Calculated properties

When an ordered monolayer of the phosphonic acid C12H27O3P (R-PO(OH)2 → RPO3H* + ½ H2, R = dodecyl) on bare Pt(111) surface (molecules packed at 5 per nm², 1 to a cell) is calculated with r2SCAN+rVV10 on rev-vdW-DF2 geometries (remark: not checked against measurements; includes a rearrangement of the surface), the reaction energy per molecule relative to the uncoated surface and gas-phase molecules (negative = favorable) is -1.99 eV.
We ran rev-vdW-DF2 on an ordered monolayer of the thiol C7H8S (R-SH → RS* + H*, R = benzyl, H* on a surface anion) on bare (10-10) surface of GaN (molecules packed at 2.43 per nm², 2 to a cell) (remark: not checked against measurements) and found that its reaction energy per molecule relative to the uncoated surface and gas-phase molecules (negative = favorable) is -3.16 eV and its SAM formation energy per area vs the unfunctionalized surface and gas-phase precursor (favorable when negative) is -7.7 eV/nm².
We ran rev-vdW-DF2 on an ordered monolayer of the carboxylic acid C9H18O2 (R-COOH → RCOO* + H*, R = octyl, H* on a surface anion) on bare (100) surface of MgO (molecules packed at 4.55 per nm², 2 to a cell) (remark: not checked against measurements) and found that its reaction energy per molecule relative to the uncoated surface and gas-phase molecules (negative = favorable) is -2.05 eV and its SAM formation energy per area vs the unfunctionalized surface and gas-phase precursor (favorable when negative) is -9.3 eV/nm².
We ran rev-vdW-DF2 on an ordered monolayer of the thiol C4H10S (R-SH → RS* + H*, R = butyl, H* on a surface anion) on unmodified ZrO2(001) in the monoclinic phase (molecules packed at 3.73 per nm², 1 to a cell) (remark: not checked against measurements; the surface may rebuild to a lower form) and found that its reaction energy per molecule relative to the uncoated surface and gas-phase molecules (negative = favorable) is -1.66 eV and its SAM formation energy per area vs the unfunctionalized surface and gas-phase precursor (favorable when negative) is -6.2 eV/nm².
When an ordered monolayer of the thiol C12H26S (R-SH → RS* + H*, R = dodecyl, H* on a surface anion) on clean β-Ga2O3(010) (molecules packed at 4.37 per nm², 3 to a cell) is calculated with optB88-vdW on rev-vdW-DF2 geometries (remark: not checked against measurements; the uncoated surface has a lower, rebuilt form; includes a rearrangement of the surface), the reaction energy per molecule relative to the uncoated surface and gas-phase molecules (negative = favorable) is -3.35 eV.
When an ordered monolayer of the thiol C8H18S (R-SH → RS* + ½ H2, R = octyl) on bare CoSi2(111), ending in a Si-Co-Si trilayer (molecules packed at 5.47 per nm², 2 to a cell) is calculated with r2SCAN+rVV10 on rev-vdW-DF2 geometries (remark: not checked against measurements), the reaction energy per molecule relative to the uncoated surface and gas-phase molecules (negative = favorable) is -1.46 eV and the bare-substrate work function is 5.34 eV.
We ran optB88-vdW on rev-vdW-DF2 geometries on an ordered monolayer of the carboxylic acid C8H8O2 (R-COOH → RCOO* + ½ H2, R = benzyl) on bare Cu(111) surface (molecules packed at 5.21 per nm², 2 to a cell) (remark: not checked against measurements) and found that its reaction energy per molecule relative to the uncoated surface and gas-phase molecules (negative = favorable) is -0.94 eV.
When an ordered monolayer of the phosphonic acid C10H6F17O3P (R-PO(OH)2 → RPO3H* + H*, R = 1H,1H,2H,2H-perfluorodecyl, H* on a surface anion) on bare (10-10) surface of AlN (molecules packed at 2.59 per nm², 2 to a cell) is calculated with r2SCAN+rVV10 on rev-vdW-DF2 geometries (remark: not checked against measurements; protons moved, so the layer isn't quite the equation's product), the reaction energy per molecule relative to the uncoated surface and gas-phase molecules (negative = favorable) is -7.52 eV.
When an ordered monolayer of the phosphonic acid C10H6F17O3P (R-PO(OH)2 → RPO3* + H2, R = 1H,1H,2H,2H-perfluorodecyl) on bare NiAl(110) (3.46 molecules per nm², 2 per cell) is calculated with BEEF-vdW on rev-vdW-DF2 geometries (remark: not checked against measurements), the reaction energy per molecule relative to the uncoated surface and gas-phase molecules (negative = favorable) is -2.74 eV and the bare-substrate work function is 4.91 eV.
We ran rev-vdW-DF2 on an ordered monolayer of the alcohol C10H5F17O (R-OH → RO* + ½ H2, R = 1H,1H,2H,2H-perfluorodecyl) on bare Au(111) surface (molecules packed at 2.75 per nm², 1 to a cell) (remark: not checked against measurements; without the herringbone reconstruction) and found that its reaction energy per molecule relative to the uncoated surface and gas-phase molecules (negative = favorable) is 0.19 eV, its SAM formation energy per area vs the unfunctionalized surface and gas-phase precursor (favorable when negative) is 0.5 eV/nm² and its bare-substrate work function is 5.47 eV.
When an ordered monolayer of the sulfonic acid C6H6O3S (R-SO3H → RSO3* + H*, R = phenyl, H* on a surface anion) on bare (110) surface of RuO2 (molecules packed at 3.4 per nm², 2 to a cell) is calculated with optB88-vdW on rev-vdW-DF2 geometries (remark: not checked against measurements; r2SCAN+rVV10's magnetism here may be an artefact; without spin, though the layer may be magnetic), the reaction energy per molecule relative to the uncoated surface and gas-phase molecules (negative = favorable) is -3.12 eV.
We ran BEEF-vdW on rev-vdW-DF2 geometries on an ordered monolayer of the alkyne C8H6 (R-C≡CH → RCC* + ½ H2, R = phenyl) on bare Rh(111) (4.6 molecules per nm², 2 per cell) (remark: not checked against measurements) and found that its reaction energy per molecule relative to the uncoated surface and gas-phase molecules (negative = favorable) is -1.48 eV and its bare-substrate work function is 5.36 eV.
We ran rev-vdW-DF2 on an ordered monolayer of the alcohol C8H18O (R-OH → RO* + ½ H2, R = octyl) on bare Ta(110) surface (molecules packed at 4.35 per nm², 1 to a cell) (remark: not checked against measurements) and found that its reaction energy per molecule relative to the uncoated surface and gas-phase molecules (negative = favorable) is -2.80 eV, its SAM formation energy per area vs the unfunctionalized surface and gas-phase precursor (favorable when negative) is -12.1 eV/nm² and its bare-substrate work function is 5.03 eV.
When an ordered monolayer of the sulfonic acid C12H26O3S (R-SO3H → RSO3* + H*, R = dodecyl, H* on a surface anion) on bare tetragonal SrTiO3(001), SrO-ended (molecules packed at 2.2 per nm², 2 to a cell) is calculated with r2SCAN+rVV10 on rev-vdW-DF2 geometries (remark: not checked against measurements), the reaction energy per molecule relative to the uncoated surface and gas-phase molecules (negative = favorable) is -3.97 eV.
We ran r2SCAN+rVV10 on rev-vdW-DF2 geometries on an ordered monolayer of the sulfonic acid C10H5F17O3S (R-SO3H → RSO3* + H*, R = 1H,1H,2H,2H-perfluorodecyl, H* on a surface anion) on pristine (0001) surface of hexagonal La2O3 (molecules packed at 2.49 per nm², 1 to a cell) (remark: not checked against measurements; includes a rearrangement of the surface) and found that its reaction energy per molecule relative to the uncoated surface and gas-phase molecules (negative = favorable) is -3.67 eV.
When an ordered monolayer of the aminosilane C15H35NSi (O-H* + R-SiMe2(NMe2) → O-SiMe2R* + HNMe2, R = undecyl) on (0001) face of 4H-SiC fully covered with OH, one on each surface Si atom (molecules packed at 2.44 per nm², 1 to a cell) is calculated with rev-vdW-DF2 (remark: not checked against measurements; on the hexagonally stacked one of this polytype's two terraces), the reaction energy per molecule relative to the uncoated surface and gas-phase molecules (negative = favorable) is -0.82 eV and the SAM formation energy per area vs the unfunctionalized surface and gas-phase precursor (favorable when negative) is -2.0 eV/nm².
We ran optB88-vdW on rev-vdW-DF2 geometries on an ordered monolayer of the sulfonic acid C12H26O3S (R-SO3H → RSO3* + H*, R = dodecyl, H* on a surface anion) on clean rutile GeO2 (110) surface (molecules packed at 3.74 per nm², 2 to a cell) (remark: not checked against measurements; sensitive to the slab's thickness) and found that its reaction energy per molecule relative to the uncoated surface and gas-phase molecules (negative = favorable) is -3.44 eV.
We ran BEEF-vdW on rev-vdW-DF2 geometries on an ordered monolayer of the phosphonic acid C11H26NO3P (R-PO(OH)2 → RPO3H* + ½ H2, R = 11-aminoundecyl) on bare Co(0001) surface (molecules packed at 3.81 per nm², 1 to a cell) (remark: not checked against measurements) and found that its reaction energy per molecule relative to the uncoated surface and gas-phase molecules (negative = favorable) is -1.63 eV and its bare-substrate work function is 5.14 eV.
When an ordered monolayer of the phosphonic acid C12H11O3P (R-PO(OH)2 → RPO3H* + ½ H2, R = biphenyl-4-yl) on bare Ir(111) (4.49 molecules per nm², 2 per cell) is calculated with optB88-vdW on rev-vdW-DF2 geometries (remark: not checked against measurements; a thicker slab probably binds a little more strongly), the reaction energy per molecule relative to the uncoated surface and gas-phase molecules (negative = favorable) is -2.19 eV.
When an ordered monolayer of the thiol C18H38S (R-SH → RS* + ½ H2, R = octadecyl) on bare tetragonal W2N(001), of the β-Mo2N type (3.64 molecules per nm², 2 per cell) is calculated with optB88-vdW on rev-vdW-DF2 geometries (remark: not checked against measurements; the uncoated surface has a lower, rebuilt form), the reaction energy per molecule relative to the uncoated surface and gas-phase molecules (negative = favorable) is -4.35 eV.
We ran r2SCAN+rVV10 on rev-vdW-DF2 geometries on an ordered monolayer of the phosphonic acid C12H27O3P (R-PO(OH)2 → RPO3H* + ½ H2, R = dodecyl) on bare Ti(0001) (3.85 molecules per nm², 2 per cell) (remark: not checked against measurements; r2SCAN+rVV10's magnetism here may be an artefact; a packing that reacted further is lower, so the layer may not last; without spin, though the layer may be magnetic) and found that its reaction energy per molecule relative to the uncoated surface and gas-phase molecules (negative = favorable) is -5.05 eV.
We ran optB88-vdW on rev-vdW-DF2 geometries on an ordered monolayer of the phosphonic acid C12H27O3P (R-PO(OH)2 → RPO3* + H2, R = dodecyl) on bare Ni(111) surface (molecules packed at 3.85 per nm², 1 to a cell) (remark: not checked against measurements) and found that its reaction energy per molecule relative to the uncoated surface and gas-phase molecules (negative = favorable) is -1.83 eV.
When an ordered monolayer of the phosphonic acid C4H11O3P (R-PO(OH)2 → RPO3H* + ½ H2, R = butyl) on bare (100) surface of TiC (molecules packed at 3.06 per nm², 2 to a cell) is calculated with optB88-vdW on rev-vdW-DF2 geometries (remark: not checked against measurements), the reaction energy per molecule relative to the uncoated surface and gas-phase molecules (negative = favorable) is -2.34 eV.
We ran optB88-vdW on rev-vdW-DF2 geometries on an ordered monolayer of the carboxylic acid C3H6O2 (R-COOH → RCOO* + ½ H2, R = ethyl) on bare Ag(111) surface (molecules packed at 3.97 per nm², 2 to a cell) (remark: not checked against measurements) and found that its reaction energy per molecule relative to the uncoated surface and gas-phase molecules (negative = favorable) is -0.57 eV.
When an ordered monolayer of the carboxylic acid C7H5F9O2 (R-COOH → RCOO* + H*, R = 1H,1H,2H,2H-perfluorohexyl, H* on a surface anion) on bare α-Al2O3(0001) slab (molecules packed at 3.41 per nm², 2 to a cell) is calculated with BEEF-vdW on rev-vdW-DF2 geometries (remark: not checked against measurements), the reaction energy per molecule relative to the uncoated surface and gas-phase molecules (negative = favorable) is -2.67 eV.
When an ordered monolayer of the phosphonic acid C2H7O3P (R-PO(OH)2 → RPO3H* + H*, R = ethyl, H* on a surface anion) on bare rutile SnO2(110) (2.33 molecules per nm², 1 per cell) is calculated with BEEF-vdW on rev-vdW-DF2 geometries (remark: not checked against measurements; sensitive to the slab's thickness; protons moved, so the layer isn't quite the equation's product), the reaction energy per molecule relative to the uncoated surface and gas-phase molecules (negative = favorable) is -3.18 eV.
When an ordered monolayer of the carboxylic acid C7H6O2 (R-COOH → RCOO* + ½ H2, R = phenyl) on bare Pd(111) surface (molecules packed at 5.09 per nm², 2 to a cell) is calculated with r2SCAN+rVV10 on rev-vdW-DF2 geometries (remark: not checked against measurements; r2SCAN+rVV10's magnetism here may be an artefact; without spin, though the layer may be magnetic), the reaction energy per molecule relative to the uncoated surface and gas-phase molecules (negative = favorable) is -0.86 eV.
We ran optB88-vdW on rev-vdW-DF2 geometries on an ordered monolayer of the thiol C4H10S (R-SH → RS* + ½ H2, R = butyl) on bare Al(111) surface (molecules packed at 4.15 per nm², 2 to a cell) (remark: not checked against measurements; a thicker slab binds a little more weakly) and found that its reaction energy per molecule relative to the uncoated surface and gas-phase molecules (negative = favorable) is -1.63 eV.
We ran rev-vdW-DF2 on an ordered monolayer of the thiol C10H5F17S (R-SH → RS* + ½ H2, R = 1H,1H,2H,2H-perfluorodecyl) on bare WC(0001), ending in W (molecules packed at 2.28 per nm², 1 to a cell) (remark: not checked against measurements) and found that its reaction energy per molecule relative to the uncoated surface and gas-phase molecules (negative = favorable) is -3.27 eV, its SAM formation energy per area vs the unfunctionalized surface and gas-phase precursor (favorable when negative) is -7.5 eV/nm² and its bare-substrate work function is 5.10 eV.
We ran BEEF-vdW on rev-vdW-DF2 geometries on an ordered monolayer of the alkyne C20H38 (Ge-H* + R-C≡CH → Ge-CH=CHR*, R = octadecyl) on H-terminated Ge(111) (one H per surface Ge atom) (molecules packed at 3.61 per nm², 1 to a cell) (remark: not checked against measurements) and found that its reaction energy per molecule relative to the uncoated surface and gas-phase molecules (negative = favorable) is -2.91 eV.
When an ordered monolayer of the carboxylic acid C13H23F3O2 (R-COOH → RCOO* + ½ H2, R = 12,12,12-trifluorododecyl) on bare RuAl(110) (3.99 molecules per nm², 1 per cell) is calculated with BEEF-vdW on rev-vdW-DF2 geometries (remark: not checked against measurements; r2SCAN+rVV10's magnetism here may be an artefact), the reaction energy per molecule relative to the uncoated surface and gas-phase molecules (negative = favorable) is -1.97 eV and the bare-substrate work function is 4.91 eV.
When an ordered monolayer of the thiol C7H8S (R-SH → RS* + ½ H2, R = benzyl) on bare (100) surface of TiN (molecules packed at 3.2 per nm², 2 to a cell) is calculated with BEEF-vdW on rev-vdW-DF2 geometries (remark: not checked against measurements), the reaction energy per molecule relative to the uncoated surface and gas-phase molecules (negative = favorable) is -1.25 eV and the bare-substrate work function is 3.14 eV.